| crystal | space group | case | method | remark | E$_{f}$ [eV] |
|---|---|---|---|---|---|
| monoclinic La$_{3}$Pd$_{8}$Cu | #8 | neutral v$_{\mathrm{La}}$ (next to 1 Cu, 3 La and 12 Pd), 36-atom cell, from the pure elements | DFT-HSE06 | doubtful: it includes the strain energy of another functional's geometry | 2.41 |
| HfAuAl | P-6m2 | neutral Al vacancy, 36-atom cell, from the pure elements | DFT-PBEsol | - | 2.58 |
| rhombohedral Y$_{2}$Fe$_{17}$ | - | neutral v$_{\mathrm{Y}}$, 38-atom cell, Y-rich | MACE-MPA-0 (machine-learned potential) | - | 4.81 |
| tetragonal Rh$_{2}$NiGa$_{3}$ | #123 | neutral v$_{\mathrm{Rh}}$, 24-atom cell, from the pure elements | optB88-vdW | doubtful: it includes the strain energy of another functional's geometry | 0.97 |
| orthorhombic Ag$_{4}$Zn$_{2}$Al | #65 | neutral v$_{\mathrm{Zn}}$, 28-atom cell, from the pure elements | DFT-PBEsol | - | 0.84 |
| orthorhombic TiTaIr$_{2}$Co$_{4}$ | #25 | neutral v$_{\mathrm{Co}}$ (site 2 of 4), 32-atom cell, from the pure elements | rev-vdW-DF2 | doubtful: it includes the strain energy of another functional's geometry | 2.42 |
| monoclinic Cu$_{2}$ZnSiSe$_{3}$Te | #8 | neutral Zn$_{\mathrm{Si}}$, 32-atom cell, from the pure elements | DFT-HSE06 | doubtful: it includes the strain energy of another functional's geometry | 0.82 |
| Ca4Ti4O11 | Pm | neutral Ti vacancy (5-fold site), 38-atom cell, from the pure elements | SOGGA11 | doubtful: it includes the strain energy of another functional's geometry | 2.48 |
| Ge5Si2C9 | Pm | neutral Ge interstitial, 32-atom cell, from the pure elements | DFT-HSE06 | doubtful: it includes the strain energy of another functional's geometry | 3.10 |
| K2LiSb | Cmcm | neutral Li vacancy, 32-atom cell, from the pure elements | PET-OMat-S (machine-learned potential) | - | 1.27 |
| Fe2Pt2PdNi3 | P4mm | neutral Ni vacancy (next to 4 Fe, 4 Ni and 4 Pt), 32-atom cell, from the pure elements | SOGGA | doubtful: it includes the strain energy of another functional's geometry | 1.98 |
| monoclinic ZrNb$_{4}$CrC$_{6}$ | #10 | neutral C$_{\mathrm{i}}$, 24-atom cell, from the pure elements | DFT (LDA) | not the ground state; doubtful: it includes the strain energy of another functional's geometry | 1.80 |
| orthorhombic Pt$_{3}$Sn$_{2}$ | #63 | neutral v$_{\mathrm{Sn}}$ (8-fold site), 30-atom cell, Pt-rich | DFT-HSE06 | doubtful: it includes the strain energy of another functional's geometry | 1.18 |
| orthorhombic Si$_{2}$GeSn | #25 | neutral v$_{\mathrm{Sn}}$ (next to 2 Ge and 2 Sn), 32-atom cell, from the pure elements | DFT-r2SCAN | - | 0.65 |
| rhombohedral Au$_{4}$CuInSn$_{6}$ | #146 | neutral v$_{\mathrm{Sn}}$ (site 1 of 2), 24-atom cell, from the pure elements | DFT-HSE06 | doubtful: it includes the strain energy of another functional's geometry | 0.13 |
| trigonal La$_{2}$Y$_{3}$LuO$_{9}$ | #156 | neutral v$_{\mathrm{Y}}$ (site 2 of 3), 45-atom cell, from the pure elements | r2SCAN+D3(BJ) | doubtful: it includes the strain energy of another functional's geometry | 14.12 |